Formula	Case	Theory	Remark	Isotropic ⁶⁹Ga hyperfine coupling a [MHz]	Axial ⁶⁹Ga hyperfine coupling b (A∥ = a + 2b) [MHz]
α-GaN	substitutional palladium impurity at the gallium site, charge -1, spin 1, about Cs symmetry, nucleus: Ga with 4 N at 1.91 to 1.95 Å, 3.19 Å from the atom with the most spin	HSE06 hybrid DFT	the isotropic part lacks core polarization	-10.5	0.89